First-principles data

1. ludwigite-type Ni2AlO2(BO3), (201) surface plane: r²SCAN+U surface formation energy 1.3 J m⁻²
2. In8GeSi7O28 (space group Cm), (100) surface plane: r²SCAN surface formation energy 1.2 J m⁻²
3. Mg3Si4O10(O2) (space group Cc), (102) surface: r²SCAN (remark: perhaps lowered by a distortion) surface formation energy 1.4 J m⁻²
4. barium neodymium nickel oxide (BaNd2NiO5) (space group Immm), (011) surface plane: r²SCAN+U surface formation energy 1.0 J m⁻²
5. Fe-Ni compound Fe5Ni3 (space group P4/mmm), (112) surface plane: r²SCAN surface formation energy 2.4 J m⁻²
6. titanium platinum carbide (Ti3PtC) (space group Imma), (100) surface plane: r²SCAN surface formation energy 2.6 J m⁻²
7. hafnium tungsten boride (Hf9W4B) (space group P63/mmc), (11-20) surface plane: r²SCAN surface formation energy 2.5 J m⁻²
8. CaSiF6 (space group R-3), (01-12) surface plane: r²SCAN surface formation energy 0.4 J m⁻²
9. CsCl-type TlI, (111) surface plane: r²SCAN+rVV10 surface formation energy 0.3 J m⁻²
10. barium silver scandium oxide (Ba2AgScO4) (space group P4/mmm), (210) surface plane: r²SCAN surface formation energy 0.9 J m⁻²
11. Ti-Ta-Mo compound TiTa2Mo (space group Immm), (112) surface plane: r²SCAN surface formation energy 2.5 J m⁻²
12. Zr-Ti-Ir compound ZrTiIr (space group Pnma), (010) surface plane: r²SCAN surface formation energy 2.1 J m⁻²